amorphous gallium zinc oxide with an atomic Ga:Zn ratio of 5:1, O atom (neighbours Ga at 1.80 Å (which has 4 O), Ga at 1.84 Å (3 O); 2.34 Å from the defect) at an O vacancy (charge 0; the missing O was bonded to 3 Ga; nearest metals Ga at 1.2 Å, Ga at 1.7 Å, Ga at 2.6 Å, Ga at 3.1 Å and Ga at 3.1 Å) by LAK on r2SCAN geometries (remark: such values missed their lab check; a learned potential made the glass; includes a lasting rearrangement of the glass) -> quadrupole coupling C_Q of ¹⁷O 4.98 MHz, field-gradient asymmetry η 0.79
amorphous indium zinc oxide with an atomic In:Zn ratio of 1:2, O atom (bonded to 3 In and 1 Zn; 3.55 Å from the defect) at interstitial H (charge +1; as a hydroxyl; nearest metals Zn at 2.3 Å, In at 2.7 Å, Zn at 2.8 Å, In at 2.9 Å and Zn at 3.0 Å) by r2SCAN meta-GGA (remark: such values missed their lab check; a learned potential made the glass; includes a lasting rearrangement of the glass) -> quadrupole coupling C_Q of ¹⁷O 2.78 MHz, field-gradient asymmetry η 0.33
amorphous gallium zinc oxide with an atomic Ga:Zn ratio of 2:1, O atom (bonded to 2 Ga and 1 Zn; 2.94 Å from the defect) at an O vacancy (charge 0; the missing O was bonded to 2 Ga and 1 Zn; nearest metals Ga at 1.2 Å, Ga at 1.5 Å, Zn at 2.7 Å, Ga at 3.5 Å and Zn at 3.6 Å) by r2SCAN meta-GGA (remark: such values missed their lab check; a learned potential made the glass; includes a lasting rearrangement of the glass) -> quadrupole coupling C_Q of ¹⁷O 5.32 MHz, field-gradient asymmetry η 0.70
a-InGaZnO (In:Ga:Zn = 1:2:1), O atom (bonded to 2 In, 1 Ga and 1 Zn; to 2 In and 2 Ga without the defect; 2.30 Å from the defect) at an O vacancy holding one H (charge +1; as H on metal; the missing O was bonded to 1 In and 2 Zn; nearest metals Zn at 1.9 Å, In at 1.9 Å, Zn at 1.9 Å, Ga at 3.5 Å and Ga at 3.7 Å) by r2SCAN meta-GGA (remark: such values missed their lab check; a learned potential made the glass; includes a lasting rearrangement of the glass) -> quadrupole coupling C_Q of ¹⁷O 4.24 MHz, field-gradient asymmetry η 0.22